Computed values

Q: What does r²SCAN give for pyrite-type OsS2 (Pa-3)?
A: The average atomic basin volume of osmium from Bader analysis is 14.8 Å³ and the average atomic basin volume of sulfur from Bader analysis is 15.0 Å³.

Q: What does r²SCAN give for Pd8In2As (P4/mmm)?
A: The average atomic basin volume of palladium from Bader analysis is 16.7 Å³, the average atomic basin volume of indium from Bader analysis is 14.7 Å³ and the average atomic basin volume of arsenic from Bader analysis is 14.2 Å³.

Task: estimate the r2SCAN+rVV10 result for CsRb2InCl6 (P21/c).
Answer: average atomic basin volume of cesium from Bader analysis 38.6 Å³, average atomic basin volume of rubidium from Bader analysis 28.7 Å³, average atomic basin volume of indium from Bader analysis 13.6 Å³ and average atomic basin volume of chlorine from Bader analysis 35.2 Å³

Task: estimate the r2SCAN+rVV10 result for AgCuIn2Te2Se2 (C2).
Answer: average atomic basin volume of silver from Bader analysis 24.2 Å³, average atomic basin volume of copper from Bader analysis 16.4 Å³, average atomic basin volume of indium from Bader analysis 23.0 Å³, average atomic basin volume of tellurium from Bader analysis 39.0 Å³ and average atomic basin volume of selenium from Bader analysis 32.1 Å³

Q: What does r²SCAN give for Sc3PdAl3Sn2 (P-62m)?
A: The average atomic basin volume of scandium from Bader analysis is 12.3 Å³, the average atomic basin volume of palladium from Bader analysis is 31.9 Å³, the average atomic basin volume of aluminum from Bader analysis is 12.3 Å³ and the average atomic basin volume of tin from Bader analysis is 35.1 Å³.

Task: estimate the r2SCAN+rVV10 result for AsP (P2/m).
Answer: average atomic basin volume of arsenic from Bader analysis 22.2 Å³ and average atomic basin volume of phosphorus from Bader analysis 21.7 Å³

Task: estimate the r²SCAN result for La2Ir2Zn3 (C2/m).
Answer: average atomic basin volume of lanthanum from Bader analysis 22.0 Å³, average atomic basin volume of iridium from Bader analysis 24.4 Å³ and average atomic basin volume of zinc from Bader analysis 16.4 Å³

Task: estimate the r2SCAN+rVV10 result for NbIBr3Cl (P-1).
Answer: average atomic basin volume of niobium from Bader analysis 12.4 Å³, average atomic basin volume of iodine from Bader analysis 43.8 Å³, average atomic basin volume of bromine from Bader analysis 34.7 Å³ and average atomic basin volume of chlorine from Bader analysis 31.1 Å³

Task: estimate the r²SCAN result for Zr2Ir2Ga (Immm).
Answer: average atomic basin volume of zirconium from Bader analysis 13.9 Å³, average atomic basin volume of iridium from Bader analysis 23.8 Å³ and average atomic basin volume of gallium from Bader analysis 14.7 Å³

Task: estimate the r²SCAN result for AgAl8 (I4/mmm).
Answer: average atomic basin volume of silver from Bader analysis 21.9 Å³ and average atomic basin volume of aluminum from Bader analysis 15.4 Å³

Task: estimate the r2SCAN+rVV10 result for KNaLiI3 (P21/m).
Answer: average atomic basin volume of potassium from Bader analysis 22.9 Å³, average atomic basin volume of sodium from Bader analysis 10.3 Å³, average atomic basin volume of lithium from Bader analysis 4.0 Å³ and average atomic basin volume of iodine from Bader analysis 57.3 Å³

Q: What does r2SCAN+rVV10 give for BiN2F5 (Immm)?
A: The average atomic basin volume of bismuth from Bader analysis is 11.9 Å³, the average atomic basin volume of nitrogen from Bader analysis is 16.7 Å³ and the average atomic basin volume of fluorine from Bader analysis is 16.4 Å³.

Task: estimate the r²SCAN result for SrSO4 (P21/c).
Answer: average atomic basin volume of strontium from Bader analysis 16.4 Å³, average atomic basin volume of sulfur from Bader analysis 3.4 Å³ and average atomic basin volume of oxygen from Bader analysis 15.0 Å³

Q: What does r²SCAN give for Ni6AlAs (P4/mmm)?
A: The average atomic basin volume of nickel from Bader analysis is 11.6 Å³, the average atomic basin volume of aluminum from Bader analysis is 5.0 Å³ and the average atomic basin volume of arsenic from Bader analysis is 13.7 Å³.

Q: What does r²SCAN give for ScNi3Ge2 (P6/mmm)?
A: The average atomic basin volume of scandium from Bader analysis is 11.6 Å³, the average atomic basin volume of nickel from Bader analysis is 13.8 Å³ and the average atomic basin volume of germanium from Bader analysis is 15.1 Å³.

Q: What does r2SCAN+U give for MgVO3 (Cmcm)?
A: The average atomic basin volume of magnesium from Bader analysis is 5.0 Å³, the average atomic basin volume of vanadium from Bader analysis is 8.0 Å³ and the average atomic basin volume of oxygen from Bader analysis is 17.9 Å³.

Task: estimate the r²SCAN result for Rb2TeOF4 (Cmcm).
Answer: average atomic basin volume of rubidium from Bader analysis 25.7 Å³, average atomic basin volume of tellurium from Bader analysis 18.4 Å³, average atomic basin volume of oxygen from Bader analysis 18.2 Å³ and average atomic basin volume of fluorine from Bader analysis 16.4 Å³

Task: estimate the r²SCAN result for SrMg5Ag2 (Immm).
Answer: average atomic basin volume of strontium from Bader analysis 22.6 Å³, average atomic basin volume of magnesium from Bader analysis 13.8 Å³ and average atomic basin volume of silver from Bader analysis 52.1 Å³

Q: What does r²SCAN give for FeRhIr3B3 (Pmmm)?
A: The average atomic basin volume of iron from Bader analysis is 10.9 Å³, the average atomic basin volume of rhodium from Bader analysis is 14.6 Å³, the average atomic basin volume of iridium from Bader analysis is 15.5 Å³ and the average atomic basin volume of boron from Bader analysis is 6.2 Å³.

Q: What does r²SCAN give for RbCaFe4As4 (P4/mmm)?
A: The average atomic basin volume of rubidium from Bader analysis is 26.6 Å³, the average atomic basin volume of calcium from Bader analysis is 14.4 Å³, the average atomic basin volume of iron from Bader analysis is 13.1 Å³ and the average atomic basin volume of arsenic from Bader analysis is 28.1 Å³.

Task: estimate the r2SCAN+rVV10 result for AmCl4 (P-1).
Answer: average atomic basin volume of americium from Bader analysis 19.4 Å³ and average atomic basin volume of chlorine from Bader analysis 29.5 Å³

Q: What does r²SCAN give for Sr2CuZn6Al (R-3m)?
A: The average atomic basin volume of strontium from Bader analysis is 21.4 Å³, the average atomic basin volume of copper from Bader analysis is 17.2 Å³, the average atomic basin volume of zinc from Bader analysis is 21.0 Å³ and the average atomic basin volume of aluminum from Bader analysis is 19.4 Å³.

Task: estimate the r²SCAN result for Ag4PdF5 (I4/m).
Answer: average atomic basin volume of silver from Bader analysis 17.9 Å³, average atomic basin volume of palladium from Bader analysis 13.8 Å³ and average atomic basin volume of fluorine from Bader analysis 12.3 Å³

Task: estimate the r²SCAN result for NbVCrRu (P4mm).
Answer: average atomic basin volume of niobium from Bader analysis 14.0 Å³, average atomic basin volume of vanadium from Bader analysis 10.6 Å³, average atomic basin volume of chromium from Bader analysis 13.3 Å³ and average atomic basin volume of ruthenium from Bader analysis 18.3 Å³

Q: What does r2SCAN+U give for Sr2NiTeO6 (I4/m)?
A: The average atomic basin volume of strontium from Bader analysis is 15.7 Å³, the average atomic basin volume of nickel from Bader analysis is 8.6 Å³, the average atomic basin volume of tellurium from Bader analysis is 8.1 Å³ and the average atomic basin volume of oxygen from Bader analysis is 12.7 Å³.

Q: What does r2SCAN+U give for double perovskite Ca2CoTeO6?
A: The average atomic basin volume of calcium from Bader analysis is 11.4 Å³, the average atomic basin volume of cobalt from Bader analysis is 9.1 Å³, the average atomic basin volume of tellurium from Bader analysis is 8.3 Å³ and the average atomic basin volume of oxygen from Bader analysis is 13.0 Å³.

Task: estimate the r2SCAN+rVV10 result for BaPb2(CO3)2F2 (R-3m).
Answer: average atomic basin volume of barium from Bader analysis 23.2 Å³, average atomic basin volume of lead from Bader analysis 20.0 Å³, average atomic basin volume of carbon from Bader analysis 2.9 Å³, average atomic basin volume of oxygen from Bader analysis 13.1 Å³ and average atomic basin volume of fluorine from Bader analysis 14.8 Å³

Task: estimate the r²SCAN result for Na3Ba7Rh2 (Cmmm).
Answer: average atomic basin volume of sodium from Bader analysis 56.7 Å³, average atomic basin volume of barium from Bader analysis 46.1 Å³ and average atomic basin volume of rhodium from Bader analysis 45.0 Å³

Task: estimate the r2SCAN+rVV10 result for C16H13BrO2 (P21).
Answer: average atomic basin volume of carbon from Bader analysis 10.5 Å³, average atomic basin volume of hydrogen from Bader analysis 6.1 Å³, average atomic basin volume of oxygen from Bader analysis 16.2 Å³ and average atomic basin volume of bromine from Bader analysis 36.3 Å³

Q: What does r²SCAN give for Nb2Pd6Pt (C2/m)?
A: The average atomic basin volume of niobium from Bader analysis is 12.7 Å³, the average atomic basin volume of palladium from Bader analysis is 15.9 Å³ and the average atomic basin volume of platinum from Bader analysis is 17.7 Å³.

Task: estimate the r²SCAN result for HfVNi2Cu2Al2 (P-4m2).
Answer: average atomic basin volume of hafnium from Bader analysis 13.1 Å³, average atomic basin volume of vanadium from Bader analysis 10.3 Å³, average atomic basin volume of nickel from Bader analysis 17.1 Å³, average atomic basin volume of copper from Bader analysis 15.7 Å³ and average atomic basin volume of aluminum from Bader analysis 8.4 Å³

Task: estimate the r2SCAN+rVV10 result for RbLiMnTe2 (I-4m2).
Answer: average atomic basin volume of rubidium from Bader analysis 29.8 Å³, average atomic basin volume of lithium from Bader analysis 3.7 Å³, average atomic basin volume of manganese from Bader analysis 17.0 Å³ and average atomic basin volume of tellurium from Bader analysis 50.0 Å³